| Compound | Symmetry | Method | Hill-averaged shear modulus GH [GPa] | Polycrystalline Young's modulus (Hill) [GPa] | Single-crystal elastic constant C11 [GPa] | Single-crystal elastic constant C12 [GPa] | Single-crystal elastic constant C13 [GPa] | Single-crystal elastic constant C33 [GPa] |
|---|---|---|---|---|---|---|---|---|
| rhombohedral ordered Sn₀.₂Si₀.₃Ge₀.₅ | R3m, no. 160 | SevenNet-l3i5 (machine-learned potential) | 27.26 | 71.74 | 104.3 | 48.65 | 43.40 | 105.2 |